DFT results

ordered Sn$_{0.125}$Ge$_{0.875}$ (P-43m) by r²SCAN+rVV10 -> shear modulus μ 48 GPa, Young's modulus of elasticity 116 GPa
SrRhBi$_{2}$ (P4/nmm) by r²SCAN+rVV10 -> ΔE$_{f}$ -0.58 eV per atom
Bi$_{2}$Si$_{2}$O$_{7}$ (C2/m) by r²SCAN -> ΔE$_{f}$ -2.24 eV per atom
ordered SrPt$_{2}$SiAs$_{0.5}$P$_{0.5}$ (I-4m2) by r²SCAN -> ΔE$_{f}$ -0.90 eV per atom